First-principles data

We ran Stillinger-Weber (force field) on the Hg<sub>4</sub>CdS<sub>5</sub> (100) surface [Imm2] (thickness t = 8.3 Å) and found that its specific surface energy is 0.71 J/m². We ran EAM (force field) on the (110) surface of Ta [Im-3m] (13.9 Å film) and found that its specific surface energy is 1.76 J/m². Experimentally, Ta (bcc, Im-3m) has a mean surface energy of 2.9 J/m² (value for 0 K).